Calculated properties

reaction Co(cyclo[CCHCHCHCH])* → Co* + cyclo[CCHCHCHCH]* on Co/Si-terminated CoSi(100) by rev-vdW-DF2 (remark: this method missed its lab check; no saddle was found on the path) -> activation energy along the proposed path, from the adsorbed reactant 2.02 eV
D022 Al3Nb, (101) top surface, current in that plane and perpendicular to [010], single crystal with fully diffuse surfaces, D022 structure by r2SCAN + a Boltzmann size-effect model (remark: not checked against measurements; its bulk resistivity comes from a calculation that missed its lab check) -> 295 K resistivity of a square nanowire, 5 nm × 5 nm cross-section 158 μΩ-cm, 295 K resistivity of a square nanowire, 10 nm × 10 nm cross-section 94.3 μΩ-cm, 295 K resistivity of a square nanowire, 20 nm × 20 nm cross-section 60.1 μΩ-cm
Si-I, Si_{i}-In_{Si} associate, charge +1, C3v symmetry, atom: the defect's Si, with 1 In and 9 Si as neighbours by r²SCAN -> Einstein frequency along the stiffest axis (all other atoms fixed) 309 cm⁻¹, middle principal Einstein frequency of the atom with the rest of the lattice held fixed 225 cm⁻¹, single-atom vibrational frequency in the softest direction with all other atoms frozen 224 cm⁻¹, Einstein wavenumber ν̃_E in the stiffest direction with the remaining atoms held fixed (supercell of 64 sites, one k-point) 308 cm⁻¹
hydrogenated a-SiC containing 42 atom % H (Si40C44H60 supercell), reaction Si-Si + HCl → Si-Cl + H-Si of one molecule with one Si-Si bond, at one 2.39 Å bond picked as typical, with the attacked Si bonded to 1 H, 2 C and 1 Si, and the leaving Si to 2 C and 2 Si at angles of 95°, 115° and 130° to the bond by r2SCAN+rVV10 (remark: not checked against measurements; the glass is a bond-switching model) -> E(pre-reaction complex) − E(empty glass) − E(free molecule) 0.38 eV
the reaction Al(CH3)F* → AlF* + CH3* on Al-terminated RuAl(100) by RPBE//rev-vdW-DF2 (remark: this method puts whole depositions too far uphill) -> ΔE_rxn (species adsorbed separately) 0.41 eV
bare TiN(100), reaction Ru(dmbd)(CO)3 → Ru(dmbd)(CO)2* + CO* (Ru(dmbd)(CO)3 = tricarbonyl(2,3-dimethylbutadiene)ruthenium) at a full inhibitor layer of acetylacetone (enol) (bound by Hacac → C5H7O2* + ½ H2; 3.4 per nm²), 1.78 nm² cell by r2SCAN+rVV10 (remark: not checked against measurements; from a constrained structure, not a true saddle) -> E_TS relative to the separated reactants 3.19 eV, change in transition-state energy due to the inhibitor (inhibited − uninhibited, most favorable site on each) 4.18 eV
the reaction RhH(PF3)4(g) + Al(C2H5)3(g) → RhAl(s) + 4 PF3(g) + 3 C2H4(g) + 2 H2(g) by ωB97M-V with measured sublimation enthalpies and rev-vdW-DF2's formation energy of the solid (remark: this method missed its lab check) -> ΔH_r at 298 K 1.89 eV
Si32C16O48H32 supercell representing OSG (SiCOH) with one CH2 bridge per three oxygen bridges, one HCl molecule, at one cell's bottleneck, in a ring of 9 Si, 3 C and 6 O atoms, centred 0.81 Å from the nearest atom of the undisturbed glass, closest contact H to O 1.61 Å by r2SCAN on r2SCAN+rVV10 geometries (remark: not checked against measurements; the glass is a bond-switching model; the top is approximate, as no saddle converged) -> permeation activation energy E_P (maximum along the most favorable pathway through the glass, measured from the free gas) 1.32 eV, diffusion barrier (highest point on the lowest-barrier path through the glass, relative to the lowest-energy site) 1.56 eV